Compound & System & Theory & Remark & Core-electron binding energy shift ΔCEBE of O 1s from the O mean in the defect-free film [eV] \\
\hline
reduced-density amorphous InGaZnO₄ (ρ = 4.75 g cm⁻³) & O atom (of a hydroxyl; neighbours Ga at 1.96 Å (which has 3 O), Ga at 2.17 Å (5 O), In at 2.22 Å (5 O); H at 1.002 Å; 1.0 Å from the defect) at an O vacancy holding two H (charge +2; as one H on metal and a hydroxyl; the missing O was bonded to 1 Ga and 2 Zn; nearest metals Ga at 1.8 Å, Zn at 2.5 Å, Zn at 2.8 Å, In at 3.1 Å and Ga at 3.7 Å) & LAK ΔSCF on r2SCAN geometries & a learned potential made the glass; without the cell's charged background, about 0.2 eV higher per unit of positive charge & 2.20 \\